First-principles data

* BaMgO₂ (P4/mmm): LDA (remark: doubtful: it includes the strain energy of another functional's geometry) energy of mixing from MgO and BaO in the Fm-3m structure 650.4 meV/atom
* Ba₃MgO₄ (Pm3̄m): MACE-MPA-0 (machine-learned potential) (remark: doubtful: the cell and its end members may not have kept one structure) energy of mixing from MgO and BaO in the Fm-3m structure 329.3 meV/atom